First-principles data

formula  symmetry  system  theory  remark  result  experiment
rhombohedral Ti4ZrN2  R-3m, rhombohedral  V_Zr^0, supercell size: 28 atoms  r2SCAN meta-GGA  doubtful: the cell, or its vacuum, may be too small for this result  average outward displacement of the defect's nearest neighbors -0.016 angstrom; maximum host-atom displacement Δr_max 1.446 angstrom  -
KIrSe2  R-3m  (11-20) surface, 7.7 Å film  r2SCAN meta-GGA  -  electron affinity 3.1 eV  -
tetragonal CdKFr2F6  I4/m, tetragonal  -  HSE06 hybrid DFT  doubtful: the average over energy may be far from the value at the Fermi level itself, and can even change the other way  electronic density of states near the Fermi level (within about 0.4 eV) 0.534 states/eV per atom  -
GaAu  -  thin (10-10)-oriented layer, about 10 Å thick, with lead in place of the outermost gallium  vdW-DF-cx  doubtful  electronic density of states near the Fermi level (within about 0.2 eV) 0.371 states/eV per atom  -
orthorhombic ZnCu2Au  Pmmm, orthorhombic  -  HSE06 hybrid DFT  doubtful: it includes the strain energy of another functional's geometry  heat of formation -0.1 eV per atom  -
tetragonal RuCs2Cl5Br  I4mm, tetragonal  -  DFT (PBEsol)  -  electronic density of states near the Fermi level (within about 0.4 eV) 0.456 states/eV per atom; spin polarization near the Fermi level -92.00 %; largest single-site spin moment (m_max) 1.216 μB  -
orthorhombic ordered Hg0.25Zn0.75Te  Pmn21, orthorhombic  Bi_Hg, 1 out of 4  DFT-LDA  doubtful: it includes the strain energy of another functional's geometry  substitution energy E_sub 1.6 eV  -
Ca2MgO3  Immm  -  HSEsol  -  calculated energy gap 5.8 eV  -
IrCo2Cu2Al5  C2/m  Ga substituting for Al (next to 3 Al, 3 Co, 3 Cu and 2 Ir), 1 in 15  r2SCAN meta-GGA  -  substitution energy E_sub 0.5 eV  -
monoclinic RuMgO4(001)  P21/c, monoclinic  5.0 Å thick layer  r2SCAN meta-GGA  -  electron affinity 5.3 eV  -
trigonal Mo2C(10-10)  P-31m, trigonal  4.5 Å thick layer  r2SCAN meta-GGA  -  WF 4.2 eV  Mo2C (phase not stated): work function 4.74 eV
tetragonal Ge13C  I-4m2, tetragonal  V_Ge^0 (site 2 of 7), supercell size: 28 atoms  GFN1-xTB (tight binding)  -  electronic density of states near the Fermi level (within about 0.4 eV) 0.243 states/eV per atom  -